Computed values

Crystal	Space group	Theory	Calculated smallest direct gap [eV]	Calculated Eg (with SOC) [eV]
ZnPtO2	P42/mmc, tetragonal	HSE06 hybrid DFT	2.31	1.77